First-principles data

With LAK, we obtain for Ag4SrCS (space group P-6m2, #187) (cell parameters taken from Na4SrCS) a density of states within about 0.2 eV of the Fermi level of 0.178 states/eV per atom.